First-principles data

a-In–Ga–Zn–O with cation ratio In:Ga:Zn = 1:4:1, Ga atom (bonded to 4 O at 1.83 to 1.92 Å), defect-free, quenched sample 2 / r2SCAN with semicore states (remark: such values missed their lab check; a learned potential made the glass; the sign means little, as η is near 1) / ⁷¹Ga quadrupole coupling C_Q (eQV_zz/h) -22.5 MHz
amorphous InGaZnO4 (cooled at 270 K/ps), Ga atom (bonded to 4 O; 3.45 Å from the defect) at an O vacancy holding two H (charge +2; as one H on metal and a hydroxyl; the missing O was bonded to 2 Ga and 1 Zn; nearest metals Ga at 1.8 Å, Zn at 1.9 Å, Ga at 2.4 Å, In at 2.8 Å and Zn at 3.6 Å) / DFT-r2SCAN (remark: such values missed their lab check; a learned potential made the glass; includes a lasting rearrangement of the glass) / ⁷¹Ga quadrupole coupling C_Q (eQV_zz/h) -23.1 MHz / ηQ 0.24
a-In–Ga–Zn–O with cation ratio In:Ga:Zn = 1:3:2, Ga atom (bonded to 4 O; 2.31 Å from the defect) at an O vacancy holding one H (charge +1; as H on metal; the missing O was bonded to 1 In and 3 Ga; nearest metals Ga at 1.6 Å, Ga at 2.3 Å, In at 2.4 Å, Ga at 2.5 Å and Ga at 3.1 Å) / HSE06 on r2SCAN geometries (remark: such values missed their lab check; a learned potential made the glass) / ⁷¹Ga quadrupole coupling C_Q (eQV_zz/h) 38.3 MHz
a-In–Ga–Zn–O with cation ratio In:Ga:Zn = 4:1:1, Ga atom (bonded to 5 O; 3.44 Å from the defect) at an O vacancy holding one H (charge +1; as H on metal; the missing O was bonded to 3 In and 1 Zn; nearest metals In at 2.0 Å, In at 2.2 Å, Zn at 2.3 Å, In at 2.4 Å and Zn at 3.2 Å) / DFT-r2SCAN (remark: such values missed their lab check; a learned potential made the glass) / ⁷¹Ga quadrupole coupling C_Q (eQV_zz/h) 13.1 MHz / ηQ 0.85